K4NaCuO3 (potassium sodium copper oxide) [Immm, No. 71]
functional: r2SCAN+rVV10
computed Eg: 1.64 eV

Ge5SiAs4 [C2/m]
functional: HSE06
computed Eg: 1.83 eV

La-Sc compound La7Sc [Cmmm, No. 65]
functional: r²SCAN
computed Eg: 0.00 eV

chalcopyrite BeSiSb2 [I-42d, No. 122]
functional: HSE06+D3
computed Eg: 0.83 eV